HSE06 hybrid DFT gives wurtzite BeO with Mg on 41.7% of the cation sites (stress-free, one quasi-random Be28Mg20O48 cell) (remark: not checked against measurements) an ε$_{11}$^S (static, ⊥ c) of 8.72, an ε$_∥$(0) for E ∥ c at fixed strain of 9.56, an ε$_{xx}$^∞ (x ⊥ c) of 2.85 and an ε$_∞$,∥ of 2.88.

r2SCAN meta-GGA gives wurtzite ZnO with Be on 25% of the cation sites ((0001) film at 0% biaxial strain, one quasi-random Zn36Be12O48 cell) (remark: not checked against measurements) an ε$_{11}$^S (static, ⊥ c) of 8.67 and an ε$_∥$(0) for E ∥ c at fixed strain of 10.00.

r2SCAN meta-GGA gives wurtzite Zn0.67Mg0.33O with Y on 8.33% of the cation sites and compensating vacancies on 4.17% of the cation sites (stress-free, one quasi-random Zn26Mg16Y4O48 cell) (remark: not checked against measurements) an ε$_{11}$^S (static, ⊥ c) of 8.54 and an ε$_∥$(0) for E ∥ c at fixed strain of 10.56.

r2SCAN meta-GGA gives wurtzite AlN doped with O (6.25% of anion sites), charge-compensated by cation vacancies (2.08% of cation sites) (epitaxial (0001) film, in-plane biaxial strain of -1%, Al$_{47}$N$_{45}$O$_3$ supercell) (remark: not checked against measurements) an ε$_{11}$^S (static, ⊥ c) of 7.43 and an ε$_∥$(0) for E ∥ c at fixed strain of 9.01.

HSE06 hybrid DFT gives wurtzite Al0.75Sc0.25N with O on 6.25% of the anion sites and compensating vacancies on 2.08% of the cation sites (stress-free, one quasi-random Al35Sc12N45O3 cell) an ε$_{11}$^S (static, ⊥ c) of 8.71 and an ε$_∥$(0) for E ∥ c at fixed strain of 11.39.

DFT-LDA predicts that wurtzite Al0.75Sc0.25N with Zn on 8.33% of the cation sites and Si on 8.33% of the cation sites (stress-free, one quasi-random Al28Sc12Si4Zn4N48 cell) has an ε$_{11}$^S (static, ⊥ c) of 9.88 and an ε$_∥$(0) for E ∥ c at fixed strain of 13.31.

DFT (PBEsol) predicts that wurtzite-structure GaN with 33.3% of its cation sites occupied by Sb (0 GPa, Ga$_{32}$Sb$_{16}$N$_{48}$ quasirandom supercell, single configuration) (remark: not checked against measurements) has an ε$_{11}$^S (static, ⊥ c) of 19.77 and an ε$_∥$(0) for E ∥ c at fixed strain of 28.42.

r2SCAN meta-GGA predicts that wurtzite-structure Al$_{0.75}$Sc$_{0.25}$N with 4.17% of its cation sites occupied by B (0 GPa, Al$_{34}$Sc$_{12}$B$_2$N$_{48}$ quasirandom supercell, single configuration) has an ε$_{11}$^S (static, ⊥ c) of 9.56 and an ε$_∥$(0) for E ∥ c at fixed strain of 12.78.

DFT (PBEsol) gives wurtzite Zn0.67Mg0.33O with Sn on 2.08% of the cation sites and compensating vacancies on 2.08% of the cation sites (stress-free, one quasi-random Zn30Mg16SnO48 cell) (remark: not checked against measurements) an ε$_{11}$^S (static, ⊥ c) of 8.19 and an ε$_∥$(0) for E ∥ c at fixed strain of 10.14.

r2SCAN+rVV10 predicts that Al$_{0.75}$Sc$_{0.25}$N (wurtzite), Mg content 4.17% and Zr content 4.17% of cation sites (0 GPa, Al$_{32}$Sc$_{12}$Zr$_2$Mg$_2$N$_{48}$ quasirandom supercell, single configuration) has an ε$_{11}$^S (static, ⊥ c) of 9.42 and an ε$_∥$(0) for E ∥ c at fixed strain of 12.85.

r2SCAN meta-GGA gives wurtzite AlN with Mg on 8.33% of the cation sites and Si on 8.33% of the cation sites ((0001) film at +2% biaxial strain, one quasi-random Al40Mg4Si4N48 cell) (remark: not checked against measurements) an ε$_{11}$^S (static, ⊥ c) of 8.38 and an ε$_∥$(0) for E ∥ c at fixed strain of 9.72.

HSE06 hybrid DFT gives Se-doped wurtzite Zn$_{0.67}$Mg$_{0.33}$O (2.08% anion substitution) (0 GPa, Zn$_{32}$Mg$_{16}$O$_{47}$Se quasirandom supercell, single configuration) (remark: not checked against measurements) an ε$_{11}$^S (static, ⊥ c) of 7.21 and an ε$_∥$(0) for E ∥ c at fixed strain of 8.30.

r2SCAN+rVV10 gives AlN (wurtzite), Ca content 4.17% and Ge content 4.17% of cation sites (0 GPa, Al$_{44}$Ca$_2$Ge$_2$N$_{48}$ quasirandom supercell, single configuration) an ε$_{11}$^S (static, ⊥ c) of 8.04 and an ε$_∥$(0) for E ∥ c at fixed strain of 9.48.

r2SCAN+rVV10 predicts that wurtzite-structure AlN with 25% of its cation sites occupied by Nd (0 GPa, Al$_{36}$Nd$_{12}$N$_{48}$ quasirandom supercell, single configuration) has an ε$_{11}$^S (static, ⊥ c) of 11.49 and an ε$_∥$(0) for E ∥ c at fixed strain of 13.58.

DFT (PBEsol) gives wurtzite-structure AlN with 8.33% of its cation sites occupied by Lu ((0001) epitaxial film, +3% biaxial strain, alloy modeled by one Al$_{44}$Lu$_4$N$_{48}$ SQS) (remark: not checked against measurements) an ε$_{11}$^S (static, ⊥ c) of 9.28 and an ε$_∥$(0) for E ∥ c at fixed strain of 11.74.

r2SCAN+rVV10 gives wurtzite AlN with Mg on 16.7% of the cation sites and Hf on 16.7% of the cation sites ((0001) film at +3% biaxial strain, one quasi-random Al32Mg8Hf8N48 cell) (remark: not checked against measurements) an ε$_{11}$^S (static, ⊥ c) of 9.37 and an ε$_∥$(0) for E ∥ c at fixed strain of 14.50.

r2SCAN meta-GGA predicts that wurtzite-structure Al$_{0.67}$Sc$_{0.33}$N with 8.33% of its cation sites occupied by B ((0001) epitaxial film, -3% biaxial strain, alloy modeled by one Al$_{28}$Sc$_{16}$B$_4$N$_{48}$ SQS) (remark: not checked against measurements) has an ε$_{11}$^S (static, ⊥ c) of 10.10 and an ε$_∥$(0) for E ∥ c at fixed strain of 13.47.

DFT-LDA gives GaN (wurtzite), Zn content 4.17% and Zr content 4.17% of cation sites (0 GPa, Ga$_{44}$Zn$_2$Zr$_2$N$_{48}$ quasirandom supercell, single configuration) (remark: not checked against measurements) an ε$_{11}$^S (static, ⊥ c) of 10.14 and an ε$_∥$(0) for E ∥ c at fixed strain of 11.44.

r2SCAN meta-GGA predicts that GaN (wurtzite), Li content 4.17% and P content 4.17% of cation sites (0 GPa, Ga$_{44}$Li$_2$P$_2$N$_{48}$ quasirandom supercell, single configuration) (remark: not checked against measurements) has an ε$_{11}$^S (static, ⊥ c) of 10.04 and an ε$_∥$(0) for E ∥ c at fixed strain of 11.02.

DFT (PBEsol) predicts that GaN (wurtzite), Be content 25% and Si content 25% of cation sites (0 GPa, Ga$_{24}$Be$_{12}$Si$_{12}$N$_{48}$ quasirandom supercell, single configuration) (remark: not checked against measurements) has an ε$_{11}$^S (static, ⊥ c) of 10.36 and an ε$_∥$(0) for E ∥ c at fixed strain of 11.24.

r2SCAN+rVV10 predicts that wurtzite GaN with Lu on 16.7% of the cation sites ((0001) film at -2% biaxial strain, one quasi-random Ga40Lu8N48 cell) (remark: not checked against measurements) has an ε$_{11}$^S (static, ⊥ c) of 9.68 and an ε$_∥$(0) for E ∥ c at fixed strain of 11.11.

DFT-LDA gives Sc-doped wurtzite AlN (50% of cations replaced), dopants in full columns along [0001] (Al$_{24}$Sc$_{24}$N$_{48}$ supercell, cell shape and volume relaxed to zero stress) an ε$_{11}$^S (static, ⊥ c) of 10.96 and an ε$_∥$(0) for E ∥ c at fixed strain of 25.27.

DFT (PBEsol) gives wurtzite-structure GaN with 4.17% of its cation sites occupied by B (0 GPa, Ga$_{46}$B$_2$N$_{48}$ quasirandom supercell, single configuration) (remark: not checked against measurements) an ε$_{11}$^S (static, ⊥ c) of 10.20 and an ε$_∥$(0) for E ∥ c at fixed strain of 11.25.

DFT (PBEsol) gives wurtzite Al0.67Sc0.33N with Mg on 6.25% of the cation sites and compensating vacancies on 2.08% of the N sites (stress-free, one quasi-random Al29Sc16Mg3N47 cell) an ε$_{11}$^S (static, ⊥ c) of 10.21 and an ε$_∥$(0) for E ∥ c at fixed strain of 14.56.